When the point defect Er_Si in beta-Si₃N₄ is calculated with DD-RSH-CAM (remark: this method missed its lab check on levels), the zero-phonon transition energy for electron capture by the q = 0 defect is 5.63 eV, the Franck-Condon shift d_FC for capture of an electron by a center of charge 0 is 2.41 eV, the emission peak energy for radiative electron capture in charge state 0 is 3.22 eV and the emission FWHM at 300 K for electron capture in charge state 0 is 0.99 eV.
We ran r2SCAN+rVV10 on the reaction Si-N + CH3OH → Si-OCH3 + H-N of one molecule with one Si-N bond in amorphous hydrogenated silicon carbonitride (a-SiCN:H) containing 39 at.% hydrogen (Si₃₆N₂₂C₂₈H₅₄ model) (at one 1.75 Å bond picked for a low transition state, with the attacked Si bonded to 1 H and 3 N, and the leaving N to 3 Si at angles of 113° and 122° to the bond, at the transition state) (remark: the glass is a bond-switching model; the highest of 2 saddles) and found that its imaginary normal-mode frequency with the remainder of the glass matrix immobilized is 1013 cm-1, its interatomic distance from the attacked Si center to the leaving-group N is 1.89 angstrom, its interatomic distance from the attacked Si center to the O of the reacting molecule is 2.01 angstrom, its r(O_mol···H_transferred) is 1.26 angstrom and its N···H distance (leaving atom to transferred atom) is 1.25 angstrom.
We ran ωB97M-V/C-PCM//B3LYP-D4 on the aqueous cleavage of the Si-N bond of Si(OSi(OH)3)(OH)2-NHSiH3 (a cluster model of nitride with silica on it) by HF with H3O⁺ (associative reaction path, 1 M etchant as a preformed complex, 3 added explicit waters) (remark: this method missed its lab check; the change with temperature is unreliable; ωB97M-V's Si-N barriers are far below those from measured etch rates) and found that its log10 of the Eyring rate constant per bond (s⁻¹) at 80 °C and 1 M preassociated etchant is 7.6.
When gaseous Rh(CO)3(NO) (name: tricarbonyl(nitrosyl)rhodium) is calculated with ωB97M-V without VV10//ωB97X-D3(BJ) (remark: not checked against measurements), the static isotropic electronic polarizability α_iso is 14.8 Å^3.
We ran r2SCAN on an O atom (bonded to 3 In; to 4 In without the defect; 2.65 Å from the defect) at an O vacancy holding two H (charge +2; as one H on metal and a hydroxyl; the missing O was bonded to 4 In; nearest metals In at 2.1 Å, In at 2.5 Å, In at 2.8 Å, In at 2.9 Å and In at 3.5 Å) in amorphous form of In₂O₃ (remark: not checked against measurements; a learned potential made the glass; without the cell's charged background, about 0.2 eV higher per unit of positive charge; with the core hole its sign may differ) and found that its initial-state O 1s core-level binding energy shift relative to the O average in the defect-free film is 0.23 eV and its initial-state O 1s core-level shift (CLS) from the same atom's binding energy in the pristine structure is 0.17 eV.
When the electron-induced loss of a singly charged fluorine cation from gas-phase SnF(NH₂) leaving neutral Sn(NH₂) and 2 free electrons is calculated with ωB97M-V//ωB97X-D3(BJ) (remark: not checked against measurements), the thermodynamic threshold (T = 0 K) is 22.67 eV.
We ran HSE06 on ScAu4 in I4/m (r2SCAN structure) and found that its ρλ along the a axis at constant λ is 16.5 ×10⁻¹⁶ Ω m², its (ρ₀λ)_c, constant mean free path is 16.6 ×10⁻¹⁶ Ω m² and its constant-mean-free-path ρλ (harmonic mean over the three principal axes) is 16.5 ×10⁻¹⁶ Ω m².
We ran detailed balance with unit sticking on optB88-vdW//rev-vdW-DF2 on HCl adsorbed on Ru(0001) (remark: the same calculation in rev-vdW-DF2 missed its lab check on binding energies; some starts fell apart, so it may be short-lived) and found that its desorption rate constant at 200 °C, log10(k/s⁻¹) is 10.5, its desorption rate constant at 300 °C, log10(k/s⁻¹) is 11.1 and its desorption rate constant at 400 °C, log10(k/s⁻¹) is 11.4.
When GaN(0001), with OH on three in four of the top Ga atoms and H2O on the rest, after replacing 1.0 OH per nm² by Cl (1.05 nm² cell) is calculated with r2SCAN+rVV10 (remark: the polar slab has an unscreened field; the starting surface has a lower form), the no. of broken back bonds (whole cell) is 0.0.
We ran rev-vdW-DF2 on the dissociation of adsorbed MoI₂ into adsorbed MoI and I on Mo(321) (remark: this method missed its lab check; DFT didn't follow the whole path) and found that its forward barrier E_a,fwd, referenced to the adsorbed reactant is 0.23 eV.
When the aqueous cleavage of the Si-Si bond of SiH2(OH)-Si(GeH3)3 (a cluster model of SiGe) by water (3 further explicit waters, in pure water, direct path with no adduct) is calculated with PBE0-D3(BJ)/SMD//B3LYP-D4 (remark: this method missed its lab check; the change with temperature is unreliable), the decadic logarithm of the Eyring–Polanyi rate per bond in s⁻¹ at 80 °C in neat water is -1.0 and the decadic logarithm of the Eyring–Polanyi rate per bond in s⁻¹ at 160 °C in neat water is -0.2.
We ran RPBE//r2SCAN+rVV10 on the reaction O-H* + Mn(EtCp)2 → O-Mn(EtCp)* + EtCpH (first ligand exchange) on hydroxylated α-cristobalite SiO₂(101) with 4.9 single silanols per nm² (1.63 nm² surface cell) (remark: r2SCAN+rVV10 missed its lab check on barriers; a higher saddle may lie on the way; a spin crossing wasn't calculated) and found that its energy barrier measured from the adsorbed state is 1.43 eV, its reverse reaction barrier relative to the adsorbed product state is 0.73 eV and its overall energy barrier including desorption (largest rise from any state to a later one) is 1.43 eV.
We ran RPBE//rev-vdW-DF2 on H atom transfer from adsorbed CHNH₂ to the Al-terminated Al₃Ti(110) surface, leaving CNH₂* and found that its forward barrier E_a,fwd, referenced to the adsorbed reactant is 0.69 eV.
We ran r2SCAN+rVV10 on AlCl on clean Cu(111) (molecular adsorbate, areal density 1.14 nm⁻²) and found that its Bader charge on the adsorbate (net, positive for electron loss) is 0.95 e and its ΔΦ_ads is 0.22 eV.
When tin interstitial in methylated silica glass (SiCOH) with two methyls per three silicon atoms (charge 0 e, most stable site in each amorphous cell, cell-averaged) is calculated with r2SCAN+rVV10 on r2SCAN geometries (remark: not checked against measurements; the glass is a bond-switching model), the dissolution energy relative to bulk Sn is 2.11 eV and the solution energy (atomic Sn reference) is -1.28 eV.
When the Nᵢ-Si_Al associate in AlN (defect charge of 0) is calculated with r2SCAN, the Bader effective charge of an individual N atom at a distance of 0.8 Å from the defect center is -1.64 e, the Bader effective charge of an individual N atom at a distance of 1.9 Å from the defect center is -2.35 e, the Bader effective charge of an individual N atom at a distance of 2.1 Å from the defect center is -1.58 e, the mean Bader charge on 2 N atoms at 2.2 Å from the defect centre is -2.39 e, the Bader effective charge of an individual Al atom at a distance of 2.4 Å from the defect center is 2.42 e and the Bader effective charge of an individual Al atom at a distance of 2.7 Å from the defect center is 2.42 e.
We ran r2SCAN+rVV10//rev-vdW-DF2 on the reaction CO* → C* + O* on Ni/Si-terminated NiSi(010) (axes b < a < c) (remark: not checked against measurements) and found that its reaction energy with each species adsorbed separately is -1.22 eV.
We ran TASK on hexagonal ScRu₂ in No. 194 (remark: not checked against measurements) and found that its ρλ along the a axis at constant λ is 14.0 ×10⁻¹⁶ Ω m², its (ρ₀λ)_c, constant mean free path is 6.62 ×10⁻¹⁶ Ω m² and its ρλ averaged over directions at constant λ is 10.2 ×10⁻¹⁶ Ω m².
We ran r2SCAN+rVV10 on one Xe atom in amorphous C₉₆H₅₄ (a-C:H, [H] = 36 at.%) (most stable site in a single supercell, center 2.79 Å from the nearest unperturbed host atom, shortest guest–host distance d(Xe–H) = 2.85 Å, static) (remark: the glass is a bond-switching model) and found that its Bader charge on Xe is 0.03 e, its maximum host-atom displacement is 0.23 angstrom and its glass-network distortion energy ΔE_dist is 0.02 eV.
When an isolated pair of neutral P and Xe atoms (lowest electronic state found) is calculated with scalar-relativistic r2SCAN, the HOMO energy at 1.2 Å is -3.40 eV, the HOMO energy at 1.3 Å is -3.48 eV, the HOMO energy at 1.4 Å is -3.57 eV, the HOMO energy at 1.5 Å is -3.66 eV, the HOMO energy at 1.6 Å is -3.76 eV and the HOMO energy at 1.8 Å is -3.91 eV.
We ran HSE06 on r2SCAN+rVV10 geometries on a free-standing (001) film of 6 cation layers cut from polar orthorhombic (Pca21) ZrO2 (polar axis c, in-plane lattice relaxed, with areas as cut, with 1 × (OH⁻ added on the positive face and H⁺ added on the negative face) per 27 Å² cell) (remark: not checked against measurements) and found that its surface formation energy (mean of both faces, relative to the crystal and free H2O at 0 K) is 1.1 J m-2, its excess energy over the bulk monoclinic (P21/c) polymorph and free H₂O molecules at 0 K is 376.9 meV per cation and its parent bulk phase energy with the monoclinic (P21/c) bulk set to zero is 62.7 meV per cation.
When one NH3 molecule in amorphous SiO₂ with one OH group per six Si atoms (Si₃₆O₇₅H₆ model) (transition state at a single cell's bottleneck: centre to nearest atom of the empty glass 1.73 Å, ring composition 9 Si and 9 O, shortest guest–glass separation H···O 1.88 Å) is calculated with r2SCAN+rVV10 (remark: the glass is a bond-switching model), the highest harmonic eigenfrequency of the guest with the glass immobilised is 3500 cm-1, the harmonic vibrational frequency of the guest's 2nd highest mode with the glass atoms frozen is 3460 cm-1, the 3rd highest harmonic normal-mode frequency of the gas species with the glass network fixed is 3360 cm-1, the harmonic vibrational frequency of the guest's 4th highest mode with the glass atoms frozen is 1650 cm-1, the harmonic vibrational frequency of the guest's 5th highest mode with the glass atoms frozen is 1620 cm-1 and the harmonic vibrational frequency of the guest's 6th highest mode with the glass atoms frozen is 1360 cm-1.
When Ni3Ti-type HfPd₃ (relaxed using the r2SCAN functional) is calculated with r2SCAN + spin-orbit coupling, the ρλ along the a axis at constant λ is 47.5 ×10⁻¹⁶ Ω m², the (ρ₀λ)_c, constant mean free path is 28.5 ×10⁻¹⁶ Ω m² and the constant-mean-free-path ρλ (harmonic mean over the three principal axes) is 38.9 ×10⁻¹⁶ Ω m².
We ran PBE0-D3(BJ) on r2SCAN+rVV10 geometries on the reaction Al-O + HF → Al-F + H-O of one molecule with one Al-O bond in amorphous Zr₂Al₂O₇ network (for a representative 1.85 Å bond between the Al under attack (bound to 6 O) and the leaving-group O (bound to 2 Al and 1 Zr, at 111° and 114° to the bond)) (remark: a learned potential made the glass) and found that its calculated E_g (Γ point, unreacted cell without the molecule) is 6.20 eV.
When an O atom (bonded to 2 Ga and 1 Zn; 2.88 Å from the defect) at an O vacancy holding one H (charge +1; as H on metal; the missing O was bonded to 2 In and 1 Ga; nearest metals Ga at 1.9 Å, In at 2.4 Å, In at 2.9 Å, Zn at 3.3 Å and Zn at 4.0 Å) in low-density amorphous InGaZnO₄ (4.75 g/cm³) is calculated with LAK on r2SCAN geometries (remark: such values missed their lab check; a learned potential made the glass), the ¹⁷O NMR quadrupolar coupling parameter C_Q is 4.33 MHz.
We ran detailed balance with unit sticking on optB88-vdW//rev-vdW-DF2 on BH3 adsorbed on Ir(211) (remark: the same calculation in rev-vdW-DF2 missed its lab check on binding energies; some starts fell apart, so it may be short-lived) and found that its desorption rate constant at 200 °C, log10(k/s⁻¹) is -7.2, its desorption rate constant at 300 °C, log10(k/s⁻¹) is -3.1 and its desorption rate constant at 400 °C, log10(k/s⁻¹) is -0.2.
We ran PBE0-D3(BJ)//ωB97X-D3(BJ) on the loss of H⁻ from LaH₂(OH) on gas-phase electron attachment to leave neutral LaH(OH) (remark: not checked against measurements) and found that its thermodynamic threshold (T = 0 K) is 2.14 eV.
When a free pair of neutral strontium atoms (different orbitals for different spins, lowest state found) is calculated with scalar-relativistic r2SCAN, the ⟨S²⟩ value at R = 3.5 Å is 1.17, the ⟨S²⟩ value at R = 3.75 Å is 0.00 and the ⟨S²⟩ value at R = 4 Å is 0.00.
We ran ωB97X-D3(BJ) on gaseous TiO(OH)⁺ (singlet, cation of: hydroxooxotitanium) and found that its q_Hirshfeld(Ti) is 1.28 e, its Hirshfeld net atomic charge of the lone O substituent at the central Ti is -0.26 e and its q_Hirshfeld(OH) is -0.03 e.
We ran optB88-vdW//r2SCAN+rVV10 on butanethiol adsorbed on wurtzite CoO(0001) with 5.7 bridging OH per nm² (a model of native cobalt oxide) (1.40 nm² supercell) (remark: not checked against measurements; includes a rearrangement of the surface; this method nearly closes the oxide's gap) and found that its adsorption energy for molecular (undissociated) adsorption, negative if favourable is -1.26 eV.
When a bilayer of MoSSe (S-Mo-Se from the bottom) on MoSe2 midway between AbA BaB and AbA CbC stacking (site order bottom to top, uppercase = anion, coherently strained layers) is calculated with HSE06-D3(BJ) on r2SCAN+rVV10 geometries (remark: not checked against measurements), the change in electrostatic potential from the bottom vacuum to the top vacuum is 713.5 mV.
When bis(tert-butylimido)bis(dimethylamido)molybdenum adsorbed on a full inhibitor layer of butanethiol (bound by BuSH → C4H9* + S* + ½ H2; 2.7 per nm²), less one molecule per cell, on clean W(110) (cell footprint 1.48 nm², gas pressure set to 10 Pa) is calculated with transition-state theory on optB88-vdW//r2SCAN+rVV10 (remark: not checked against measurements; with estimated vibrations), the log10 θ_mol,eq (fractional, non-reactive) at 250 °C is -4.3.